{"formula": "bare InP(110) following chlorine adsorption, 10.9 × 10¹⁴ cm⁻² Cl added", "case": "1.47 nm² supercell", "xc": "r2SCAN+rVV10", "remark": "a rebuilt layer, which a real surface needn't reach", "number of cleaved back bonds in the supercell": 17}
{"formula": "clean monoclinic WO3(001) surface after O-to-S exchange at 3.7 sites per nm²", "case": "1.08 nm² supercell", "xc": "r2SCAN+rVV10", "number of cleaved back bonds in the supercell": 0}
{"formula": "NH2/NH3-terminated GaN(0001) (3:1, one ligand on every top Ga) after NH2-to-Br exchange at 8.6 sites/nm²", "case": "1.05 nm² supercell", "xc": "r2SCAN+rVV10", "remark": "a rebuilt layer, which a real surface needn't reach; the polar slab has an unscreened field", "number of cleaved back bonds in the supercell": 3}
{"formula": "clean (100) surface of cubic TaN after uptake of 5.2 H atoms/nm²", "case": "0.77 nm² supercell", "xc": "r2SCAN+rVV10", "remark": "r2SCAN+rVV10's magnetism here may be an artefact; the slab may be too thin; the starting surface has a lower form", "number of cleaved back bonds in the supercell": 0}
{"formula": "germanium (100)-(2×1) with a single chlorine on each dimer atom, after 4.7 Cl per nm² are replaced by fluorine", "case": "1.28 nm² supercell", "xc": "r2SCAN+rVV10", "number of cleaved back bonds in the supercell": 0}
{"formula": "diamond(100)-(2×1), with one H on each dimer atom, after adsorbing 7.9 O per nm²", "case": "1.01 nm² supercell", "xc": "r2SCAN+rVV10", "number of cleaved back bonds in the supercell": 0}
{"formula": "bare ZrN(100) following fluorine adsorption, 7.2 × 10¹⁴ cm⁻² F added", "case": "0.84 nm² supercell", "xc": "r2SCAN+rVV10", "number of cleaved back bonds in the supercell": 0}